compound; system; method; remark; average bulk-referenced IP of the two surfaces [eV]
a free-standing (-101) film of 8 cation layers cut from monoclinic (P21/c) HfO2; with 1 × (O replaced by 2 Cl) on each face per 35 Å² cell; one-shot HSE06 on r²SCAN+rVV10 orbitals and geometries; "this method missed its lab check; the k-mesh can miss a band edge"; 9.72